Calculated properties

- SiHOC(CF3)(CHC(CF3)(O))(ads) → SiOC(CF3)(CHC(CF3)(O))(ads) + H(ads) on Ir(100): harmonic transition-state theory on r2SCAN+rVV10//rev-vdW-DF2 (remark: the same calculation in rev-vdW-DF2 missed its lab check on barriers; the barrier may be far too high, as the top wasn't joined to the reactant; no saddle, as the path falls straight to the products) log10 of the rate constant of the forward reaction in s⁻¹ at 200 °C 4.4, log10 of the rate constant of the forward reaction in s⁻¹ at 300 °C 6.0, log10 of the rate constant of the forward reaction in s⁻¹ at 400 °C 7.0, base-10 logarithm of the per-site reverse rate constant in s⁻¹ at 300 °C and unit coverages 2.6
- Cu replacing Ti at the Σ5 [001] tilt boundary with symmetric (310) boundary planes in NaCl-structure TiN, one solute atom per 0.57 nm²: DFT-r2SCAN (remark: not checked against measurements) Rice-Wang strengthening energy per solute atom (positive = strengthening, negative = embrittling), solute in its most stable site on either fracture surface -0.33 eV, W_sep(segregated) − W_sep(clean), solute at the lowest-energy site on either fracture surface -0.09 J/m^2, ΔE_seg,surf vs substitutional site in bulk TiN, most stable site on either fracture surface, negative if bound -1.25 eV
- hexagonal wurtzite Zn0.67Mg0.33O(0001) slab between the Al-terminated (001) surfaces of two RhAl electrodes shorted together, 8 cation planes thick, ordered alloy with zigzag chains of the rarer cation, CsCl-type RhAl strained to fit the film, single domain: r2SCAN+rVV10 (remark: not checked against measurements) electrode ε_2 (lower principal value, matched to film, tensile +) -5.8 %, principal strain ε_max of the electrode constrained to the film lattice (negative if compressive) -2.0 %
- α-cristobalite SiO2(101) with 4.9 Q³ silanols/nm², C atom (bonded to H, 2 C and Y; one of 12 alike) of intact adsorbed Y(EtCp)3, coverage 0.61 per nm²: PBEsol ΔSCF on r2SCAN+rVV10 geometries (remark: its lab check passed, but had no case like this) binding energy E_b of the carbon 1s level with respect to the vacuum level of the surface without adsorbates (calibrated to one measured line) 288.98 eV
- diffusion of the interstitial O along the (101) twin boundary in C54 TiSi2, with a the shortest axis and c the longest: RPBE (remark: not checked against measurements) diffusion barrier along [010] 0.92 eV, diffusion barrier along [-101] 0.85 eV, lowest activation energy for migration along the boundary minus that in the bulk 0.50 eV, migration barrier in the easiest direction minus the bulk's, plus the segregation energy 0.11 eV
- RuSi (space group Pm-3m), under a constant hydrostatic tension of 2 GPa, in tension along [111], other stresses relaxed, stress and strain counted from the hydrostatic state: DFT-PBEsol (remark: past the first instability in r2SCAN) Cauchy stress at 22.5% tensile strain 20.8 GPa, Cauchy stress at 25% tensile strain 20.9 GPa, Cauchy stress at 27.5% tensile strain 21.0 GPa, Cauchy stress at 30% tensile strain 21.0 GPa, Cauchy stress at 32.5% tensile strain 20.8 GPa, Cauchy stress at 35% tensile strain 20.8 GPa
- MoN (space group Pnma, No. 62), Ir atom occupying a N lattice site: PBEsol on r2SCAN geometries (remark: not checked against measurements; the perfect host can distort, which makes this less sure) E_sol(Ir) vs. bulk Ir and N2 6.79 eV
- non-crystalline Ga-Zn oxide of metal composition Ga:Zn = 1:1, O atom (bonded to 2 Ga and 1 Zn; 3.69 Å from the defect) at interstitial H (charge +1; as a hydroxyl; nearest metals Ga at 2.4 Å, Ga at 2.4 Å, Zn at 2.5 Å, Zn at 2.6 Å and Zn at 2.9 Å): LAK on r2SCAN geometries (remark: such values missed their lab check; a learned potential made the glass) ¹⁷O quadrupole coupling constant (C_Q) 5.76 MHz
- gaseous SiF3O, name: trifluorosiloxy radical: binary-encounter-Bethe (BEB) theory on G0W0 levels//ωB97X-D3(BJ) (remark: not checked against measurements) total ionization cross section at an incident electron energy of 200 eV 6.23 Å², total ionization cross section at an incident electron energy of 500 eV 4.12 Å², total ionization cross section at an incident electron energy of 1000 eV 2.63 Å²
- near-interface V_Ge in a SiO2/Si0.75Ge0.25(110) stack (Si0.75Ge0.25 strained to the Si lattice), 4.8 Å into the Si0.75Ge0.25 from interface 1, at a site bonded to 1 Ge + 3 Si, Fermi level at the VBM of Si0.75Ge0.25, against Ge: HISS (remark: one site in one model; a nearby site is lower; a lower state of another sort isn't counted; not checked against measurements) E_form(q = 0) 4.00 eV
- substitutional F on the O site in amorphous Ga-Zn-O (Ga:Zn = 5:1), at an O site originally bonded to Ga at 1.81 Å, Ga at 1.92 Å, Zn at 2.02 Å: DFT-r2SCAN (remark: a learned potential made the glass; not checked against measurements; one site in one model) ΔE_rxn of O vacancy filling (½F2 reference, charge 0 → +1, E_F = E_C, negative when favored) -4.24 eV, ΔE_rxn of O vacancy filling (½F2 reference, charge +2 → +1, E_F = E_C, negative when favored) -5.03 eV
- B_C + H near the 4H-SiC/SiO2 interface (polar faces), 3.8 Å into the 4H-SiC from interface 1, the Si face, (0001), of 4H-SiC against SiO2: HISS (remark: one site in one model; not checked against measurements) dissociation energy for release of a free H atom, defect charge q = 0 in both initial and final states 2.83 eV, dissociation energy for release of a free H atom, defect charge q = -1 in both initial and final states -0.25 eV, E_b(H) (free-atom reference, E_F = E_V of 4H-SiC, positive if bound) 2.66 eV, energy gain on capture of a neutral H atom from vacuum (Fermi level at the centre of the 4H-SiC gap, positive if exothermic) 1.84 eV
- hydroxylated hexagonal La2O3(0001), with 10.0 OH per nm², Si atom (in SiH2; bonded to 2 H, and to 2 O of the surface) of reacted SiH2Cl2 (split into SiH2 (on O) and 2 × Cl (on La)), coverage 0.83 per nm²: HSE06 ΔSCF on r2SCAN+rVV10 geometries (remark: not checked against measurements; one of several forms of this termination; the surface is metastable, as it has a lower form; other products may be lower; a little less sure, as it converged slowly) Si 2p3/2 binding energy shift with respect to Si bound to 2 H and 2 Cl atoms in gaseous SiH2Cl2 -2.55 eV
- amorphous Ga-Zn oxide (Ga:Zn = 2:1), Zn atom (bonded to 4 O; to 5 O without the defect; 2.11 Å from the defect) at an O vacancy (charge +2; the missing O was bonded to 2 Ga and 1 Zn; nearest metals Ga at 2.1 Å, Zn at 2.1 Å, Ga at 2.5 Å, Zn at 2.8 Å and Ga at 3.1 Å): DFT-r2SCAN (remark: such values missed their lab check; a learned potential made the glass; includes a lasting rearrangement of the glass; the sign means little, as η is near 1) ⁶⁷Zn NQCC (C_Q) 19.5 MHz, quadrupole asymmetry parameter η 0.96
- gaseous SnMe3(NiPr2)⁺, doublet, cation of: (diisopropylamido)trimethyltin: ωB97X-D3(BJ) r(Sn-C) (center to ligand) 2.112 Å, Sn-N internuclear distance 2.184 Å, minimum C-Sn-C angle 114 °, θ_max(C–Sn–C) 117 °, narrowest C–Sn–N angle 97 °, largest ∠C–Sn–N 111 °
- Si0.5Ge0.5(100)-(2×1) slab whose dimer atoms each carry one Cl, surface Si atom (bonded to Cl and 2 Ge, and to Cl of the adsorbate; 1.1 Å below the adsorbate-free surface's top heavy atom) beside reacted Cl2 (split into 2 × Cl (on Si)), coverage 0.82 per nm²: PBEsol ΔSCF on r2SCAN+rVV10 geometries (remark: one random arrangement of the alloy; other products may be lower) binding energy E_b of the silicon 2p3/2 level with respect to the vacuum level of the surface without adsorbates (calibrated to one measured line) 106.74 eV, Si 2p3/2 relative binding energy (substrate line set to zero) 1.37 eV
- zircon-type ZrSiO4, Li interstitial defect, in the lowest form on its migration path: DFT-PBEsol (remark: not checked against measurements) ΔV_rel (q = +1, E_F = E_V) 3.9 Å^3, charge-state +1 relaxation volume, Fermi level pinned to the conduction band edge 8.0 Å^3
- indium adatom on tantalum (110): RPBE (remark: the same calculation in r2SCAN+rVV10 missed its lab check on barriers) hopping diffusion barrier E_hop along the lowest-barrier direction 0.054 eV
- chlorine interstitial (Cl_i) in amorphous In2O3, at a site where it rests at charge -1 as a chloride ion, with Cl bonded to In at 2.62 Å, In at 2.68 Å, In at 2.88 Å, Fermi level at the conduction band minimum, against ½Cl2: DFT-r2SCAN (remark: a learned potential made the glass; not checked against measurements; one site in one model; a lower form exists; includes a lasting rearrangement of the glass) E_form, charge state -1 -0.37 eV
- aqueous oxidation of the Ge-Ge bond of Ge(OGeH3)(GeH3)2-GeH3 (a cluster model of germanium under its native oxide) by H2O2, 3 further explicit waters, etchant at 1 mol/L, an alternative to the lowest path found, multistep oxidation: ωB97M-V/SMD//B3LYP-D4 (remark: this method missed its lab check; ωB97M-V's barriers for Ge and SiGe are far above those from measured etch rates) largest free energy barrier at 25 °C measured from the reactants or any preceding minimum 150.4 kJ/mol
- CH3CH2I adsorbed on Ru(0001) precovered with 1.9 chd per nm², 1.59 nm² cell, chd: 1,3-cyclohexadiene: rev-vdW-DF2 (remark: this method missed its lab check on clean surfaces; the clean surface's cell may differ in width) shift in adsorption energy vs. the clean surface (positive if weaker) 0.18 eV
- polar Pca2₁ phase of Hf0.75Zr0.25O2 with 6.25 cat.% Ge, stress-free, one quasi-random Hf23Zr7Ge2O64 cell, uniform polarization reversal through the tetragonal structure: r2SCAN+rVV10 (remark: not checked against measurements) energy barrier for polarization reversal 36.7 meV per formula unit, relative energy of the reversed state (initial state = 0, dopants not redistributed) 8.2 meV per formula unit, P_sp (half the switching charge along c) 44.9 μC/cm2
- the transition state of the gas-phase protolysis IrCl3 + HN(CH3)2 → Ir(N(CH3)2)Cl2 + HCl, singlet path: ωB97X-D3(BJ) bond-breaking Ir···Cl distance 2.45 Å, Mayer bond order of the breaking Ir–Cl bond 0.40, bond-breaking H···N distance 2.09 Å, Mayer bond order of the breaking H–N bond 0.06, length of the forming Ir–N bond 1.95 Å, Mayer bond index for the forming Ir-N bond 0.98
- W (space group Pm-3n, No. 223), S interstitial defect, most stable site, S next to 5 W: DFT-r2SCAN energy quantum of the softest of the three localised sulfur vibrations with the host held fixed 58 meV, S LVM energy (middle of 3 modes, fixed host) 58 meV, ħω_max of the three S modes (fixed host) 62 meV
- H-decorated As vacancy near the Al2O3 interface on the As-terminated In0.5Ga0.5As(001) surface, 1.1 Å into the In0.5Ga0.5As from interface 1, the upper As-terminated (001) face of In0.5Ga0.5As against Al2O3: DFT-r2SCAN (remark: one site in one model; one charge is only metastable; the passivant doesn't stay bonded at the defect; its depth differs with its charge; the same calculation in HSE06 missed its lab check) (+4/+2) charge transition level above the VBM of In0.5Ga0.5As -0.86 eV
- elementary step AlH3Cl(ads) + Cu(ads) → AlH2Cl(ads) + CuH(ads) on θ-CuAl2(101) (Al/Cu termination): optB88-vdW//rev-vdW-DF2 (remark: the same calculation in rev-vdW-DF2 missed its lab check; the saddle is only one stage's, and another may be higher; DFT didn't follow the whole path) reaction barrier referenced to the separately adsorbed reactants 0.25 eV
- a 6-atom Mo cluster on bare monoclinic WO3(001), lowest form found, unreacted with the surface: HSE06+D3(BJ)//r2SCAN+rVV10 (remark: the same calculation in r2SCAN+rVV10 missed its lab check; an atom lies within the surface) mean adsorption energy per atom relative to free atoms (positive = exothermic) 3.86 eV, ΔE of fission into supported clusters of size 4 and 2 1.17 eV
- bare silicon (111) in the adatom and rest-atom (2×2) reconstruction, surface Si atom (bonded to 3 Si, and to Si of the adsorbate; 1.1 Å below the adsorbate-free surface's top heavy atom) beside reacted SiH2Cl2 (split into ClH2Si (on Si) and Cl (on Si)), coverage 0.65 per nm²: r2SCAN+rVV10 (remark: the real surface's full reconstruction is left out; other products may be lower) internuclear distance of the silicon-silicon bond 2.34 Å, silicon–silicon bond length to the adsorbed species 2.35 Å
- monoclinic β polymorph of Ga2O3 (C2/m) with Ga-site Re doping (site fraction 8.33%, dopant density 3.2×10²¹/cm³), periodic array of neutral dopants, site beside 6 O, at the undoped r2SCAN lattice, no spin-orbit coupling: DFT-r2SCAN (remark: not checked against measurements; dopant states pin the Fermi level, so the carrier count is an estimate) E_F relative to the CB edge (undoped host, rigid bands, equal number of added electrons) 0.659 eV, DOS(E_F) of the pristine host under equivalent rigid-band electron doping 1.1e+21 per eV per cm³
- amorphous multicomponent oxide with In, Ga and Zn cations in a mole ratio of 1:3:2, In atom (bonded to 5 O; 3.84 Å from the defect) at interstitial H (charge -1; as a hydroxyl; nearest metals Zn at 2.7 Å, Ga at 2.7 Å, Ga at 2.9 Å, In at 2.9 Å and Ga at 3.2 Å): HSE06 on r2SCAN geometries (remark: such values missed their lab check, which had only other elements; a learned potential made the glass; metals trap two of the electrons, and in HSE06 such forms are almost never as stable as charge +1) ¹¹⁵In quadrupole coupling C_Q (eQV_zz/h) 248 MHz
- near-interfacial H_i defect in an a-La2O3/a-HfO2 stack, 5.3 Å into the amorphous La2O3 from interface 2, bonded to 1 La + 1 O at charge +1, bonded to 3 La at charge -1, Fermi level at the VBM of amorphous La2O3, against H2 molecules: DFT-r2SCAN (remark: one site in one model; includes a wider rearrangement of the stack; the H stays a proton, with its electrons on the stack's own atoms; not checked against measurements) E_form(q = 0) 1.17 eV
- IrSi (space group Pnma, No. 62), In atom occupying a Si lattice site, rich limits set by the pure elements or spontaneous vacancies, ignoring other compounds: RPBE on r2SCAN geometries (remark: not checked against measurements) defect formation energy of dissolved In, Ir-rich chemical potentials, bulk In reference 0.70 eV, defect formation energy of dissolved In, Si-rich chemical potentials, bulk In reference 2.03 eV